Calculated properties

2H-MoSe₂ (space group P63/mmc) with As replacing 2.08% of the Se atoms (6.7×10²⁰ cm⁻³), layered crystal in bulk form, neutral dopant superlattice, r2SCAN+rVV10 cell parameters of the undoped host, SOC excluded / r2SCAN on r2SCAN+rVV10 geometries (remark: not checked against measurements) / rigid-band E_V − E_F of the undoped host at the same hole density: 0.287 eV / Fermi-level density of states N(E_F) for the same number of holes in rigid host bands: 3.8e+21 per eV per cm³
3C-SiC crystal (F-43m) with 1.8×10²¹ aluminum atoms per cubic centimeter incorporated on 3.7% of its silicon sites, neutral dopants on a regular lattice, r2SCAN cell of the dopant-free crystal, SOC off / DFT-r2SCAN (remark: not checked against measurements) / rigid-band E_V − E_F of the undoped host at the same hole density: 0.180 eV / Fermi-level density of states N(E_F) for the same number of holes in rigid host bands: 1.4e+22 per eV per cm³
4H-SiC (space group P6₃mc) in which B replaces 2.08% of the C atoms (1.0×10²¹ cm⁻³), ordered array of neutral impurities on quasi-cubic (k) sites, 4 nearest-neighbor Si, pure host's r2SCAN lattice, local symmetry 3m, spin-orbit coupling neglected / TASK on r2SCAN geometries (remark: not checked against measurements; another form is close in energy, and other methods may prefer it) / VBM position above E_F: 0.104 eV / depth of E_F below the CB edge: 2.907 eV
hexagonal GaN (P63mc) in which Be substitutes for 2.08% of the Ga (dopant concentration 9.2×10²⁰ cm⁻³), neutral dopants on a regular lattice, r2SCAN cell of the dopant-free crystal, SOC off / TASK on r2SCAN geometries (remark: not checked against measurements) / VBM position above E_F: 0.130 eV / depth of E_F below the CB edge: 3.116 eV
diamond-structure Si (Fd-3m) in which Al replaces 0.781% of the atoms (N_Al = 3.9×10²⁰ cm⁻³), neutral dopants on a regular lattice, r2SCAN cell of the dopant-free crystal, SOC off / TASK on r2SCAN geometries (remark: not checked against measurements) / VBM position above E_F: 0.179 eV / depth of E_F below the CB edge: 1.148 eV
InP (F-43m) with Be on 3.7% of the In sites (7.3×10²⁰ cm⁻³), periodic array of neutral dopants, at the undoped r2SCAN+rVV10 lattice, no spin-orbit coupling / LAK on r2SCAN geometries (remark: not checked against measurements) / hole Fermi energy (E_v − E_F) with the acceptors replaced by host atoms and their holes compensated by jellium: 0.184 eV
SiGe (F-43m) with B replacing 3.7% of the Si atoms (8.7×10²⁰ cm⁻³), non-SOC calculation, ordered alloy host at its undoped r2SCAN lattice constants, periodic neutral impurity array / DFT-r2SCAN (remark: not checked against measurements) / rigid-band E_V − E_F of the undoped host at the same hole density: 0.328 eV / Fermi-level density of states N(E_F) for the same number of holes in rigid host bands: 4.3e+21 per eV per cm³
Si₃Ge (P-4m2) doped with indium to 7.5×10²⁰ cm⁻³ (6.25% of the germanium sites), non-SOC calculation, ordered alloy host at its undoped r2SCAN lattice constants, periodic neutral impurity array / DFT-r2SCAN (remark: not checked against measurements) / hole Fermi energy (E_v − E_F) with the acceptors replaced by host atoms and their holes compensated by jellium: 0.284 eV
4H-SiC:Al (P63mc, 0.781% of Si sites, [Al] = 3.8×10²⁰ cm⁻³), periodic neutral impurity centers of 3m symmetry, hexagonal site with a first shell of 4 C, pristine r2SCAN lattice vectors, non-SOC calculation / LAK on r2SCAN geometries (remark: not checked against measurements; another form is close in energy, and other methods may prefer it) / rigid-band E_V − E_F of the undoped host at the same hole density: 0.087 eV / Fermi-level density of states N(E_F) for the same number of holes in rigid host bands: 6.7e+21 per eV per cm³
SiGe (F-43m) with In replacing 1.56% of the Ge atoms (3.7×10²⁰ cm⁻³), non-SOC calculation, ordered alloy host at its undoped r2SCAN lattice constants, periodic neutral impurity array / TASK on r2SCAN geometries (remark: not checked against measurements) / VBM position above E_F: 0.204 eV / depth of E_F below the CB edge: 1.220 eV
heavily cadmium-doped InP (F-43m, 1.2×10²¹ dopant atoms/cm³ on 6.25% of the indium sites), neutral dopant repeated periodically, cell clamped at the dopant-free r2SCAN+rVV10 lattice, SO coupling ignored / HSE06 on r2SCAN geometries (remark: not checked against measurements) / rigid-band E_V − E_F of the undoped host at the same hole density: 0.284 eV / Fermi-level density of states N(E_F) for the same number of holes in rigid host bands: 6.8e+21 per eV per cm³
SiGe (F-43m) with B on 3.7% of the Ge sites (8.7×10²⁰ cm⁻³), ordered alloy, periodic array of neutral dopants, at the undoped r2SCAN lattice, no spin-orbit coupling / TASK on r2SCAN geometries (remark: not checked against measurements) / hole Fermi energy (E_v − E_F) with the acceptors replaced by host atoms and their holes compensated by jellium: 0.364 eV